Calculated properties

tetragonal Ag8TiSc (space group P4/m)
functional: MACE-MPA-0 (machine-learned potential)
remark: without LO-TO splitting
highest optical phonon frequency at Γ: 181 1/cm

L12 Mn3Pt (space group Pm-3m)
functional: HSE
remark: doubtful: the cells may differ in a second way, such as a distortion that only some of them made, so their differences needn't come from the stated change; without LO-TO splitting
highest optical phonon frequency at Γ: 257 1/cm

rhombohedral AuBa2As (space group R3m)
functional: PET-OMat-S (machine-learned potential)
remark: without LO-TO splitting
highest optical phonon frequency at Γ: 129 1/cm

monoclinic Bi2RbTlS4 (space group C2), constrained to the CsRbBi2S4 lattice
functional: PET-OMAD-S (machine-learned potential)
remark: without LO-TO splitting
highest optical phonon frequency at Γ: 290 1/cm

orthorhombic Ni3CoMn2Sc2 (space group Fmmm)
functional: SevenNet-l3i5 (machine-learned potential)
remark: doubtful: it relaxed to a cell whose proportions differ from the given one's by over 8%; without LO-TO splitting
highest optical phonon frequency at Γ: 284 1/cm

tetragonal AuNi2CuN (space group P4/mmm)
functional: r²SCAN
remark: without LO-TO splitting
highest optical phonon frequency at Γ: 558 1/cm

rhombohedral TaCuO3 (space group R-3c)
functional: GGA-PBEsol
remark: without LO-TO splitting
highest optical phonon frequency at Γ: 827 1/cm

triclinic C2ClNO (space group P-1), P = 6 GPa
functional: PET-OMAD-S+D3(BJ) (machine-learned potential)
remark: without LO-TO splitting
highest optical phonon frequency at Γ: 2270 1/cm

tetragonal Au3Hf (space group I4/mmm)
functional: MACE-MPA-0 (machine-learned potential)
remark: without LO-TO splitting
highest optical phonon frequency at Γ: 134 1/cm

cubic PtRuHfSc (space group F-43m)
functional: MACE-MPA-0 (machine-learned potential)
remark: without LO-TO splitting
highest optical phonon frequency at Γ: 232 1/cm

hexagonal ordered Sn0.25Si0.75 (space group P-6m2)
functional: PET-MAD-S 1.6 (machine-learned potential)
remark: without LO-TO splitting
highest optical phonon frequency at Γ: 474 1/cm

WMo4C5 (space group P-6m2)
functional: GGA-PBEsol
remark: without LO-TO splitting
highest optical phonon frequency at Γ: 732 1/cm

monoclinic GaY4Si3 (space group Cm)
functional: HSE
remark: without LO-TO splitting
highest optical phonon frequency at Γ: 332 1/cm

trigonal Na3ClBr2 (space group P-3m1)
functional: MACE-MPA-0 (machine-learned potential)
remark: without LO-TO splitting
highest optical phonon frequency at Γ: 227 1/cm

c-Zr3N4 (space group I-43d), -2% biaxial strain in the (001) plane
functional: Hartree-Fock
remark: without LO-TO splitting
highest optical phonon frequency at Γ: 782 1/cm

cubic MoYRa2O6 (space group Fm-3m), (001) in-plane biaxial strain of -0.75%
functional: r²SCAN
remark: without LO-TO splitting
highest optical phonon frequency at Γ: 763 1/cm